Formula & Case & Theory & Remark & Result \\
\hline
Ce-substituted Hf0.5Zr0.5O2 (monoclinic, P21/c) with a Ce cation fraction of 12.5% & epitaxially strained to the (001) plane of the polar phase at -2% biaxial strain, in its own lowest-energy orientation, single Hf14Zr14Ce4O64 SQS & r2SCAN+rVV10 & the monoclinic phase is strongly distorted & average QTAIM atomic charge of Ce 2.41 e; average QTAIM atomic charge of Hf 2.72 e; average QTAIM atomic charge of Zr 2.68 e; average QTAIM atomic charge of O -1.33 e \\
ZrO2:Ce (Pca2₁, Ce on 6.25% of cation sites) & epitaxially strained to the (001) plane of the polar phase at -1% biaxial strain, in its own lowest-energy orientation, single Zr30Ce2O64 SQS & r2SCAN+rVV10 & - & average QTAIM atomic charge of Ce 2.41 e; average QTAIM atomic charge of Zr 2.69 e; average QTAIM atomic charge of O -1.34 e \\
monoclinic (P21/c) ZrO2 with Ce on 12.5% of cation sites, the dopants filling adjacent cation planes in turn, normal to the polar phase's b axis & unstrained Zr28Ce4O64 supercell & r2SCAN+rVV10 & - & average QTAIM atomic charge of Ce 2.40 e; average QTAIM atomic charge of Zr 2.68 e; average QTAIM atomic charge of O -1.32 e \\
orthorhombic antipolar Hf0.25Zr0.75O2 (space group No. 61, Pbca) containing cerium on 3.12% of its cation sites & 0 GPa, Zr24Hf7CeO64 quasirandom supercell, single configuration & r2SCAN+rVV10 & - & average QTAIM atomic charge of Ce 2.41 e; average QTAIM atomic charge of Zr 2.69 e; average QTAIM atomic charge of Hf 2.73 e; average QTAIM atomic charge of O -1.35 e \\
polar orthorhombic (Pca21) HfO2 with Ce on 6.25% of the cation sites & clamped to the polar phase's (111) plane at +2% biaxial strain, in its own lowest orientation, one quasi-random Hf30Ce2O64 cell & r2SCAN+rVV10 & - & average QTAIM atomic charge of Ce 2.42 e; average QTAIM atomic charge of Hf 2.73 e; average QTAIM atomic charge of O -1.36 e \\
Hf0.5Zr0.5O2:Ce (Pca2₁, Ce on 18.8% of cation sites) & 0 GPa, Hf13Zr13Ce6O64 quasirandom supercell, single configuration & r2SCAN+rVV10 & - & average QTAIM atomic charge of Ce 2.41 e; average QTAIM atomic charge of Hf 2.73 e; average QTAIM atomic charge of Zr 2.69 e; average QTAIM atomic charge of O -1.33 e \\
nonpolar orthorhombic Pbcn polymorph of Hf0.5Zr0.5O2 at an Ce cation fraction of 6.25% & epitaxially strained to the (111) plane of the polar phase at +3% biaxial strain, in its own lowest-energy orientation, single Hf15Zr15Ce2O64 SQS & r2SCAN+rVV10 & - & average QTAIM atomic charge of Ce 2.43 e; average QTAIM atomic charge of Hf 2.74 e; average QTAIM atomic charge of Zr 2.70 e; average QTAIM atomic charge of O -1.35 e \\